Simulation summary

HSE06 gives trigonal copper germanium sulfide (space group P31m) (remark: doubtful: it includes the strain energy of another functional's geometry) an energy relative to the Cmc21 structure of 125.0 meV/atom.
HSE06 predicts that monoclinic Rb₂TiF₄Cl₂ (space group C2/m) has a calculated band gap of 4.98 eV.